| formula | space group | system | theory | remark | result |
|---|---|---|---|---|---|
| bare Mo(110) | - | F atom (bonded to 3 Mo of the surface) of reacted HF (split into F (on Mo) and H (on Mo)), coverage 0.89 per nm² | PBEsol ΔSCF on r2SCAN+rVV10 geometries | its lab check passed, but had no case like this; other products may be lower | core-level F 1s binding energy (from the Fermi level, calibrated to one measured line) 684.71 eV |
| surface step SiHI₃(ads) → SiHI₂(ads) + I(ads) on CsCl-structured RuSi(110) with mixed Ru/Si termination | - | - | optB88-vdW//rev-vdW-DF2 | the same calculation in rev-vdW-DF2 missed its lab check; it probably has a faster way to split; DFT didn't follow the whole path | activation barrier from the adsorbed reactant 0.09 eV; energy of the transition state relative to the gas-phase reactant -1.06 eV |
| the gas-phase dissociative electron attachment e⁻ + IrF2(OH) → IrF2 + OH⁻ | - | - | PBE0-D3(BJ)//ωB97X-D3(BJ) | not checked against measurements | thermochemical threshold energy at 0 K 1.01 eV |
| CdCu₂ Laves phase | #194 | - | RPBE + Boltzmann transport | the same calculation in r2SCAN missed its lab check | electron mean free path at 295 K, as ρλ over the phonon-limited resistivity (along a) 13.6 nm; electron mean free path at 295 K, as ρλ over the phonon-limited resistivity (along c) 13.0 nm; current-weighted electron mean free path at 295 K (along a) 15.1 nm; current-weighted electron mean free path at 295 K (along c) 13.8 nm |
| wurtzite ZnO | - | (0001) film at +1% biaxial strain, single domain | PBEsol | not checked against measurements | piezoelectric constant e33 1.37 C/m²; piezoelectric constant e31 -0.56 C/m²; piezoelectric constant e15 -0.46 C/m²; piezoelectric constant e31,f of a clamped film -1.29 C/m² |
| amorphous In-Ga-Zn-O (In:Ga:Zn = 2:1:3) | - | In atom (bonded to 6 O; 3.94 Å from the defect) at interstitial H (charge -1; as H on metal; nearest metals Zn at 1.6 Å, Zn at 1.9 Å, Zn at 2.8 Å, Zn at 3.0 Å and In at 3.1 Å) | LAK on r2SCAN geometries | such values missed their lab check, which had only other elements; a learned potential made the glass; the structure isn't a minimum in HSE06; usually not the lowest form at this charge | quadrupole coupling C_Q of ¹¹⁵In 195 MHz |
| bond scission in SiCl₂OCH(CH₃)₂* giving CH₃CH(CH₃)O* and SiCl₂* on C49-TiSi₂(021) terminated by Si atoms (lattice constants a < c < b) | - | - | r2SCAN+rVV10//rev-vdW-DF2 | the same calculation in rev-vdW-DF2 missed its lab check | activation barrier from the adsorbed reactant 0.69 eV |
| H_fcc/Ru(0001) at θ_H = 1 | - | C atom (bonded to 3 H and N; one of 2 alike) of intact adsorbed 1,3-dimethylimidazol-2-ylidene, θ = 0.99 nm⁻² | r2SCAN+rVV10 | at best metastable, as a reacted form is lower | bond length C-H 1.09 Å; bond length C-N 1.45 Å; height above the adsorbate-free surface's top heavy atom 3.3 Å |